Simulation summary

Ce2PdGa12 intermetallic (space group P4/nbm) by r2SCAN -> magnetic moment per atom 0.00 Bohr magnetons per atom
HfZr2Pd4As4 (space group Pm) by r2SCAN -> per-atom electron population of the occupied As(4s) states 1.5, centroid of the occupied As 4s PDOS (E_F = 0) -12.02 eV, per-atom electron population of the occupied As(4p) states 3.7, centroid of the occupied As 4p PDOS (E_F = 0) -4.08 eV
barium magnesium hafnium sulfide Ba2MgHfS5 (space group Cmc21) by HSE06 -> calculated electronic band gap 2.12 eV
C18H14Cl4N2O6 (space group P-1) by r2SCAN+rVV10 -> per-atom electron population of the occupied N(2p) states 3.4, occupied N 2p band centre relative to the VBM -6.64 eV, per-atom electron population of the occupied Cl(3p) states 5.0, occupied Cl 3p band centre relative to the VBM -3.14 eV
lanthanum aluminum americium oxide LaAl4Am3O12 (space group C2) by r2SCAN -> absolute local spin moment on Am including SOC 5.31 Bohr magnetons, total spin moment (SOC included) 5.83 μB per formula unit
YScPt2Ga2 intermetallic (space group P-3m1) by r2SCAN -> partial DOS of Y 4d states at E_F per eV and Y atom 0.48, partial DOS of Sc 3d states at E_F per eV and Sc atom 0.56, partial DOS of Pt 5d states at E_F per eV and Pt atom 0.22, partial DOS of Ga 4s states at E_F per eV and Ga atom 0.024, partial DOS of Ga 4p states at E_F per eV and Ga atom 0.48
lanthanum palladium antimonide La3Pd2Sb4 (space group C2/m) by r2SCAN+rVV10 -> electronic DOS at the Fermi energy 0.33 per eV per atom
Ca2Ir2Zn3Sn intermetallic (space group Cm) by r2SCAN -> hyperbolic spectral bandwidth Δ(ħω) 0.00 eV, avg. Im ε_inter for λ from 800 to 2500 nm 36
potassium rhodium fluoride K3RhF6 (space group C2/m) by HSE06 -> calculated lowest direct bandgap 4.72 eV, calculated band gap with SOC 4.62 eV, calculated lowest direct energy gap with spin–orbit effects 4.62 eV
C28H12F4I2N2 (space group P-1) by r2SCAN+rVV10 shifted to the HSE06 gap -> 589 nm refractive index along an indicatrix axis inclined at 31° to a 1.58, RI at 589 nm (vibration direction 38° from b) 2.26, n(589 nm) at 21° from c 2.76
Sc5Ni6Al intermetallic (space group Immm) by r2SCAN -> electric field gradient V_zz at Al 0.28 ×10²¹ V/m², asymmetry parameter of the electric field gradient at Al 0.61, Al quadrupolar coupling constant C_Q (absolute value) 0.994 MHz, highest Al NQR frequency 0.280 MHz
Mg6Al7 (space group R-3m) by r2SCAN -> heat of formation -0.01 eV atom⁻¹
Ag4InGa intermetallic (space group C2/m) by r2SCAN -> per-atom electron population of the occupied Ag(4d) states 9.8, centroid of the occupied Ag 4d PDOS (E_F = 0) -5.08 eV, per-atom electron population of the occupied In(5s) states 1.3, centroid of the occupied In 5s PDOS (E_F = 0) -5.76 eV, per-atom electron population of the occupied In(5p) states 2.4, centroid of the occupied In 5p PDOS (E_F = 0) -3.32 eV
ZrZn4 (space group Imma) by r2SCAN -> electric field gradient V_zz at Zr -5.13 ×10²¹ V/m², asymmetry parameter of the electric field gradient at Zr 0.09, Zr quadrupolar coupling constant C_Q (absolute value) 21.8 MHz, highest Zr NQR frequency 6.53 MHz
Ag3SCl (space group P21) by r2SCAN -> valence-band separation E_v1 − E_v2 0.00 eV
L21 Ni2ZnGe by r2SCAN -> partial DOS of Ni 3d states at E_F per eV and Ni atom 0.54, partial DOS of Zn 3d states at E_F per eV and Zn atom 0.013, partial DOS of Ge 4s states at E_F per eV and Ge atom 0.066, partial DOS of Ge 4p states at E_F per eV and Ge atom 0.37
potassium yttrium manganese oxide KY2MnO5 (space group Immm) by r2SCAN+U -> E_hull 32 meV/atom, mass density 4.82 g cm⁻³
LaCmV2O8 (space group I-4m2) by r2SCAN -> effective mass of electrons 1.20 m0
PtInSn (space group F-43m) by r2SCAN -> abs. cross section per particle volume (small sphere in water, 400–700 nm) 16 μm²/μm³, abs. cross section per particle volume (small sphere in water, 700–1350 nm) 6.4 μm²/μm³
scandium zirconium cobalt germanide Sc2ZrCo4Ge4 (space group Immm) by r2SCAN -> electronic DOS at the Fermi energy 0.53 per eV per atom
cobalt chromium sulfide CoCrS3 (space group P21/m) by r2SCAN -> J_s 0.43 T
Y2Ni2Al intermetallic (space group Cmmm) by r2SCAN -> hyperbolic spectral bandwidth Δ(ħω) 0.00 eV, avg. Im ε_inter for λ from 800 to 2500 nm 34
BaV4O8 (space group C2/m) by r2SCAN+U -> electron density-of-states effective mass 6.5 m0, effective density of states at the conduction band edge at 300 K 4.2e+20 cm^-3, energy separation to the next conduction band of the same spin 0.15 eV, spin splitting between the conduction band edges 0.72 eV, hole mass 2.0 m0, density-of-states mass m_d* for holes 2.0 m0
nickel palladium silicide NiPdSi2 (space group Pmc21) by r2SCAN -> partial DOS of Ni 3d states at E_F per eV and Ni atom 0.27, partial DOS of Pd 4d states at E_F per eV and Pd atom 0.15, partial DOS of Si 3p states at E_F per eV and Si atom 0.20